crystal & method & remark & result \\
\hline
one H atom on free-standing graphene with a trivacancy & r2SCAN+rVV10 & r2SCAN+rVV10 missed the one such barrier measured; the atom falls into the opening, which then holds it; leaving the opening costs more & ΔE‡ for passage through the sheet (from the landing site) 0.00 eV \\
one Cr atom on free-standing pristine monolayer 1H-WSe2, at 4% biaxial tension & rev-vdW-DF2 on r2SCAN+rVV10 geometries & not checked against measurements; the top is a crossing of two electronic states & E$_{b}$ for penetration through the sheet, from the landing site 0.37 eV; energy barrier for passing through the monolayer from its lowest-energy site 1.21 eV \\
one Cd atom on suspended single-layer 1T-TiS$_{2}$ with a closest-spaced pair of V_S, one per face & rev-vdW-DF2 on r2SCAN+rVV10 geometries & not checked against measurements; the empty opening is metastable; assumes that the spin changes freely & E$_{b}$ for penetration through the sheet, from the landing site 1.67 eV \\
one Ca atom on free-standing monolayer 1H-MoTe2 with one Te vacancy in the upper face & HSE06+rVV10 on r2SCAN+rVV10 geometries & not checked against measurements; assumes that the spin changes freely & through-layer migration barrier for an atom landing on the upper face, relative to its landing site 3.78 eV; activation energy for passing through the sheet from below, starting from the landing site 1.91 eV \\
Ca single atom on defective free-standing 1H-MoSe$_{2}$ monolayer with one missing Mo atom & rev-vdW-DF2 on r2SCAN+rVV10 geometries & not checked against measurements; a trap on the path costs more to leave; leaving the opening costs more & E$_{b}$ for penetration through the sheet, from the landing site 0.36 eV \\
one Br atom on free-standing graphene with a divacancy whose 4 rim atoms each carry one H & HSE06-D3(BJ) on r2SCAN+rVV10 geometries & r2SCAN+rVV10 missed the one such barrier measured; the atom probably desorbs more easily than it passes; partly strain, at r2SCAN+rVV10's lattice constant & ΔE‡ for passage through the sheet (from the landing site) 4.63 eV \\
single Pb atom on suspended single-layer 1T-SnS$_{2}$ with one V_S in the top face & r2SCAN+rVV10 & not checked against measurements & through-layer migration barrier for an atom landing on the upper face, relative to its landing site 1.95 eV; activation energy for passing through the sheet from below, starting from the landing site 1.89 eV \\
one Br atom on free-standing monolayer 1H-MoS2 with O in place of one S of the upper face & HSE06-D3(BJ) on r2SCAN+rVV10 geometries & r2SCAN+rVV10 missed the one such barrier measured; bonds of the sheet break open; new bonds form within the sheet; the atom probably desorbs more easily than it passes; partly strain, at r2SCAN+rVV10's lattice constant & activation energy for crossing the sheet downward from its landing site 7.80 eV; bottom-to-top penetration barrier from the landing site 7.95 eV \\
one Na atom on free-standing pristine monolayer 1H-WSe2, at 2% biaxial tension & rev-vdW-DF2 on r2SCAN+rVV10 geometries & not checked against measurements & E$_{b}$ for penetration through the sheet, from the landing site 5.02 eV \\
Sr single atom on defective free-standing 1H-MoTe$_{2}$ monolayer with one missing Mo atom & r2SCAN+rVV10 & not checked against measurements; a trap on the path costs more to leave; leaving the opening costs more & E$_{b}$ for penetration through the sheet, from the landing site 1.24 eV \\
Re single atom on defective free-standing 1H-MoTe$_{2}$ monolayer with one missing Mo atom & RPBE on r2SCAN+rVV10 geometries & not checked against measurements; a trap on the path costs more to leave; leaving the opening costs more & E$_{b}$ for penetration through the sheet, from the landing site 0.42 eV \\
one Zr atom on suspended single-layer 1T-ZrS$_{2}$ with a closest-spaced pair of V_S, one per face & rev-vdW-DF2 on r2SCAN+rVV10 geometries & not checked against measurements; the empty opening is metastable; assumes that the spin changes freely & E$_{b}$ for penetration through the sheet, from the landing site 1.66 eV; energy barrier for passing through the monolayer from its lowest-energy site 2.26 eV \\
one Cr atom on free-standing monolayer 1H-MoS$_{2}$ with one S vacancy in the top face, under 4% biaxial tensile strain & HSE06+rVV10 on r2SCAN+rVV10 geometries & not checked against measurements; the top is a crossing of two electronic states; assumes that the spin changes freely & through-layer migration barrier for an atom landing on the upper face, relative to its landing site 3.20 eV; activation energy for passing through the sheet from below, starting from the landing site 2.51 eV \\
lone cadmium atom on a free-standing one-layer 1H-WSe$_{2}$ membrane with a top-side Se vacancy dimer & r2SCAN+rVV10 & not checked against measurements; assumes that the spin changes freely & through-layer migration barrier for an atom landing on the upper face, relative to its landing site 4.12 eV; activation energy for passing through the sheet from below, starting from the landing site 3.84 eV \\
isolated Cr atom on substrate-free 1H-MoSe$_{2}$ single layer with two side-by-side through-thickness Se divacancies & RPBE on r2SCAN+rVV10 geometries & not checked against measurements; assumes that the spin changes freely; leaving the opening costs more & E$_{b}$ for penetration through the sheet, from the landing site 0.07 eV; energy barrier for passing through the monolayer from its lowest-energy site 0.18 eV \\
Pb adatom on freestanding 1H-MoS$_{2}$ (monolayer) with a triple S-column vacancy around one ring & r2SCAN+rVV10 & not checked against measurements; leaving the opening costs more & E$_{b}$ for penetration through the sheet, from the landing site 2.74 eV \\